First-principles data

We ran LAK on r2SCAN geometries on an O atom (bonded to 1 In and 3 Zn; 3.49 Å from the defect) at an O vacancy holding one H (charge +1; as H on metal; the missing O was bonded to 2 In, 1 Ga and 1 Zn; nearest metals In at 2.0 Å, Zn at 2.2 Å, In at 2.8 Å, Ga at 3.3 Å and Ga at 3.5 Å) in amorphous InGaZnO4 quenched at 270 K/ps (remark: such values missed their lab check; a learned potential made the glass; includes a lasting rearrangement of the glass; the sign means little, as η is near 1) and found that its ¹⁷O C_Q is -2.32 MHz.